Computed values

compound, space group, functional, average volume per atom [Å³/atom]
tetragonal Zr2SiSb3, P-4m2, DFT (PBEsol), 21.5
tetragonal RuMoV2, P4/mmm, DFT (PBEsol), 13.5